{"formula": "amorphous gallium zinc oxide with an atomic Ga:Zn ratio of 1:1", "case": "O atom (bonded to 1 Ga and 2 Zn; 2.82 Å from the defect) at interstitial H (charge -1; as H on metal; nearest metals Zn at 1.6 Å, Zn at 2.2 Å, Zn at 2.4 Å, Zn at 2.8 Å and Ga at 2.8 Å)", "xc": "DFT (r2SCAN)", "remark": "such values missed their lab check; a learned potential made the glass; usually not the lowest form at this charge; includes a lasting rearrangement of the glass", "nuclear quadrupole coupling constant C_Q of ¹⁷O [MHz]": 4.69, "electric-field-gradient (EFG) asymmetry η": 0.42}
{"formula": "freestanding (101)-oriented ZrO2 thin film 12 cation layers thick, cut from the ferroelectric orthorhombic Pca2_1 phase", "case": "bare slab, polar direction along c, face labels follow the polarization of the bulk-truncated structure", "xc": "r2SCAN+rVV10", "remark": "not checked against measurements; the film left that phase as it relaxed, and what it became depends on the search; the k-mesh can miss a band edge", "IP of the P+ surface [eV]": 5.78, "E_vac − E_VBM at the negative polar surface [eV]": 5.77, "E_vac − E_CBM at the positive polar face [eV]": 1.83, "χ (P⁻ surface) [eV]": 1.82}
{"formula": "W substituted for Si at the (211) twin boundary of C11b-type MoSi2", "case": "solute swapped for a Si atom 1.2 Å from the plane of the boundary, one per 0.85 nm² of boundary area", "xc": "DFT (r2SCAN)", "remark": "not checked against measurements", "ΔE_seg from a substitutional site in bulk MoSi2 (negative = attractive) [eV]": -1.58}
{"formula": "C_2O≡Si• center near the SiO2/3C-SiC(001) interface", "case": "0.8 Å into the 3C-SiC from interface 1, total charge 0, reaction: Si• + H2O → Si-OH + H", "xc": "r2SCAN+rVV10 + transition-state theory with a kT/h prefactor", "remark": "one path at one site in one model; the bonds that change differ from those named; a higher saddle may be missing; more than one step, with one saddle converged; the products have a lower arrangement; not checked against measurements", "log10 of the backward rate constant in s⁻¹, including ZPE correction, at 125 °C": 5.1, "log10 of the backward rate constant in s⁻¹, including ZPE correction, at 400 °C": 8.5}
{"formula": "BH2N(C(CH3)(NCH(CH3)2))(CH(CH3)2)* → iPr-amd* + BH2* on Cu(111)", "case": "iPr-amd: N,N'-diisopropylacetamidinate", "xc": "r2SCAN+rVV10//rev-vdW-DF2", "remark": "the same calculation in rev-vdW-DF2 missed its lab check; a lower, chelated state may have been missed", "intrinsic activation energy of the surface step, from the adsorbed reactant [eV]": 1.15}
{"formula": "rutile germanium dioxide", "sg": "P42/mnm", "case": "molybdenum substitutional on germanium, M_tot = 1 μ_B at q = +1, M_tot = 2 μ_B at q = 0", "xc": "hybrid DFT (HSE06)", "remark": "such energies were too low in their lab check", "vertical emission energy for recombination of a conduction band electron with the defect in charge state +1 [eV]": 0.46, "vertical photoionisation energy for electron release from charge state 0 [eV]": 2.16, "vertical PL energy, valence band hole captured by the defect at q = 0 [eV]": 1.61, "vertical photoionization energy for hole emission from charge state +1 [eV]": 3.31}
{"formula": "Ta5N6", "sg": "P63/mcm", "case": "fluorine interstitial, 1 bar F2 atmosphere, in the absence of compound formation", "xc": "r2SCAN+rVV10 on rescaled r2SCAN geometries", "remark": "not checked against measurements; the real crystal is probably full of vacancies, unlike this ideal one", "base-10 logarithm of the solid solubility of fluorine at 800 °C in atoms per matrix atom": -2.8}
{"formula": "In2O3 with an amorphous structure", "case": "O atom (bonded to 4 In at 2.12 to 2.20 Å), undefected host, quenched structure no. 5", "xc": "LAK on r2SCAN geometries", "remark": "such values missed their lab check; a learned potential made the glass", "nuclear quadrupole coupling constant C_Q of ¹⁷O [MHz]": -2.25}
{"formula": "dinickel silicide (Ni2Si)", "sg": "Pnma", "case": "potassium diffusion by exchange with a vacancy, at a Ni lattice site with a paired Ni vacancy, cell axes ordered b < a < c, rich limits bounded by the pure elements or by spontaneously forming vacancies, no competing compounds included", "xc": "RPBE on r2SCAN geometries", "remark": "the same calculation in r2SCAN missed its lab check; an upper bound; diffusion in real samples may be far faster", "E_a for diffusion, equilibrium c_v, Ni-rich [eV]": 2.02, "E_a for diffusion, equilibrium c_v, Si-rich [eV]": 1.25}
{"formula": "the gas-phase ligand exchange SiH2Br2 + AlH3 → SiH3Br + AlH2Br", "xc": "transition-state theory with Eckart tunneling on PW6B95-D3(BJ)//ωB97X-D3(BJ)", "remark": "not checked against measurements; overstated, as the saddle lies below the reactants", "log10 k at 100 °C (high-pressure limit, k in cm³ molecule⁻¹ s⁻¹)": -12.3, "log10 k at 200 °C (high-pressure limit, k in cm³ molecule⁻¹ s⁻¹)": -12.5, "log10 k at 300 °C (high-pressure limit, k in cm³ molecule⁻¹ s⁻¹)": -12.6, "log10 k at 400 °C (high-pressure limit, k in cm³ molecule⁻¹ s⁻¹)": -12.7}
{"formula": "amorphous multicomponent oxide with In, Ga and Zn cations in a mole ratio of 1:3:2", "case": "O atom (bonded to 2 In and 2 Ga; 2.42 Å from the defect) at an O vacancy (charge +2; the missing O was bonded to 1 In, 2 Ga and 1 Zn; nearest metals In at 2.1 Å, Zn at 2.3 Å, Ga at 2.4 Å, Ga at 2.4 Å and In at 2.8 Å)", "xc": "LAK on r2SCAN geometries", "remark": "such values missed their lab check; a learned potential made the glass", "nuclear quadrupole coupling constant C_Q of ¹⁷O [MHz]": -2.62}
{"formula": "amorphous multicomponent oxide with In, Ga and Zn cations in a mole ratio of 2:3:1", "case": "O atom (bonded to 2 In, 1 Ga and 1 Zn; to 2 In and 2 Ga without the defect; 1.62 Å from the defect) at an O vacancy (charge +2; the missing O was bonded to 1 In, 2 Ga and 1 Zn; nearest metals In at 2.0 Å, Ga at 2.0 Å, Zn at 2.2 Å, Ga at 2.4 Å and Ga at 3.4 Å)", "xc": "LAK on r2SCAN geometries", "remark": "such values missed their lab check; a learned potential made the glass; includes a lasting rearrangement of the glass", "nuclear quadrupole coupling constant C_Q of ¹⁷O [MHz]": 3.98}
{"formula": "N on Si's site near the interface of pseudomorphic Si0.5Ge0.5 on Si(001)", "case": "3.1 angstroms inside the silicon from interface 1", "xc": "DFT (r2SCAN)", "remark": "one site in one model; shallow levels aren't counted", "lowest-energy charge state with the Fermi level at the Si0.5Ge0.5 valence band edge [e]": 0.00, "stable charge q at the Si0.5Ge0.5 conduction-band edge Fermi level position [e]": -1}
{"formula": "clean Ir(111)", "case": "band of the umbrella of CH3 bonded to Ir (one mode per cell) at the reacting site after the step Pt(MeCp)Me3 → Pt(MeCp)Me2* + Me*, supercell cross-section 1.0 nm²", "xc": "rev-vdW-DF2", "remark": "such values missed their lab check in r2SCAN+rVV10; other bonds also changed, which the equation doesn't show; the product may have lower forms", "band position (harmonic approximation) [cm⁻¹]": 1160}
{"formula": "reaction Ru(tmm)(CO)3* → Ru(tmm)(CO)2* + CO* on Ru(10-15) precovered with 2.4 tmm per nm²", "case": "1.69 nm² cell, tmm: trimethylenemethane", "xc": "r2SCAN+rVV10//rev-vdW-DF2", "remark": "the same calculation in rev-vdW-DF2 missed its lab check on clean surfaces' barriers; the clean surface's value is doubtful", "change in transition-state energy from the clean surface, with both energies relative to the gas [eV]": 1.42}
{"formula": "alpha-alumina", "sg": "R-3c", "case": "magnesium substitutional on aluminum adjacent to a gallium substitutional on aluminum, q = +1, S = 1, approximate C1 symmetry", "xc": "r2SCAN on HSE06 geometries", "integrated spin density summed over all Al sites [electrons]": -0.04, "integrated spin density summed over all Ga sites [electrons]": 0.00, "integrated spin density summed over all Mg sites [electrons]": 0.00, "integrated spin density summed over all O sites [electrons]": 2.04}